DFT results

[PBEsol] Ti8C5 in R-3m, neutral C vacancy (site 1 of 3), 26-atom cell: near-Fermi-level density of states (DOS, window half-width ≈ 0.4 eV) = 0.612 states/eV per atom
[PBEsol] Mn2SSe in C2/m, monoclinic, phosphorus substituting for selenium, in-plane biaxial strain of +3.6%, (11-20) orientation (pseudocubic {110}), 1-in-9 substitution (remark: not the ground state): near-Fermi-level density of states (DOS, window half-width ≈ 0.4 eV) = 0.593 states/eV per atom, spin polarisation of the electronic states near the Fermi level = -15.60 %, total spin magnetic moment of the cell = 77.03 μ_B, maximum local spin moment = 3.892 μ_B
[PBE] Ta3Nb2C5 in R-3m, rhombohedral, boron substituting for carbon (next to 6 Nb), B doping level: 20%: near-Fermi-level density of states (DOS, window half-width ≈ 0.4 eV) = 0.323 states/eV per atom
[PBE] Pt3CuAl4 in R3, rhombohedral, tin substituting for aluminum (next to 1 Cu and 6 Pt), Sn doping level: 6.25%: near-Fermi-level density of states (DOS, window half-width ≈ 0.4 eV) = 0.245 states/eV per atom
[rSCAN] Ta3AlC2 MAX phase, zinc substituting for aluminum, Zn doping level: 25%: near-Fermi-level density of states (DOS, window half-width ≈ 0.4 eV) = 0.264 states/eV per atom
[LAK] SnSb2Se2Te2 in R-3m: near-Fermi-level density of states (DOS, window half-width ≈ 0.4 eV) = 0.384 states/eV per atom
[r²SCAN+SOC] WTe2, two-dimensional (2D) nanosheet: near-Fermi-level density of states (DOS, window half-width ≈ 0.4 eV) = 0.183 states/eV per atom
[r2SCAN] NiCu2Al3 in P2/m, monoclinic, lithium substituting for nickel, on 1 of 4 sublattice sites: near-Fermi-level density of states (DOS, window half-width ≈ 0.4 eV) = 0.197 states/eV per atom
[PBE+D3] SnPbGe2 in Pmm2, orthorhombic: near-Fermi-level density of states (DOS, window half-width ≈ 0.4 eV) = 0.211 states/eV per atom
[LDA] 1T-TiS2, neutral sulfur interstitial, biaxial ε_∥ = +1.5% on (0001), 27 atoms/cell: near-Fermi-level density of states (DOS, window half-width ≈ 0.4 eV) = 0.212 states/eV per atom
[LDA] HfZrN2 in P4/nmm, Sn substituting for Hf (site 1 of 2), 12.5% Sn: near-Fermi-level density of states (DOS, window half-width ≈ 0.4 eV) = 0.298 states/eV per atom
[PBE] SnSi2Ge3 in P3m1, neutral Si-on-Sn antisite, 24-atom cell: near-Fermi-level density of states (DOS, window half-width ≈ 0.4 eV) = 0.074 states/eV per atom
[r2SCAN] LiAg3 in P63/mmc, hexagonal, neutral silver interstitial, biaxial ε_∥ = +3% on (0001), 24 atoms/cell (remark: doubtful): near-Fermi-level density of states (DOS, window half-width ≈ 0.4 eV) = 0.231 states/eV per atom
[LDA] MoN in P63/mmc, hexagonal, tungsten substituting for molybdenum (site 1 of 2), W doping level: 25%: near-Fermi-level density of states (DOS, window half-width ≈ 0.4 eV) = 0.385 states/eV per atom
[r²SCAN+D3(BJ)+SOC] In2AlP2Sb in I4mm, neutral H interstitial, 30-atom cell: near-Fermi-level density of states (DOS, window half-width ≈ 0.4 eV) = 0.211 states/eV per atom
[PBE] RuPdSi4 in R-3m, Ge substituting for Si (10-fold site), 1 in 16: near-Fermi-level density of states (DOS, window half-width ≈ 0.4 eV) = 0.367 states/eV per atom